{"compound": "Cl-terminated Si(001)-(2×1)", "system": "reaction SiCl2(g) + Cl* → SiCl3* (insertion in a surface bond) at a surface Ge atom next to Ge, 2.36 nm² slab cell", "method": "r2SCAN+rVV10", "R(Si-Ge) in the transition-state geometry, new bond [angstrom]": 2.90, "R(Si-Cl) in the transition-state geometry, new bond [angstrom]": 2.50, "transition-state interatomic distance of the Ge–Cl bond broken in the reaction [angstrom]": 2.32, "lower bound on the size of the imaginary frequency along the reaction coordinate at the TS [cm^-1]": 93}
{"compound": "Ge(111):H", "system": "reaction SiCl4(g) + H* → SiCl3* + HCl(g) (exchange with a surface group; the two bonds swap partners) at a surface Ge atom, 1.25 nm² slab cell", "method": "r2SCAN+rVV10", "R(Si-Ge) in the transition-state geometry, new bond [angstrom]": 2.98, "R(Cl-H) in the transition-state geometry, new bond [angstrom]": 1.80, "transition-state interatomic distance of the Si–Cl bond broken in the reaction [angstrom]": 2.86, "transition-state interatomic distance of the Ge–H bond broken in the reaction [angstrom]": 1.94, "lower bound on the size of the imaginary frequency along the reaction coordinate at the TS [cm^-1]": 713}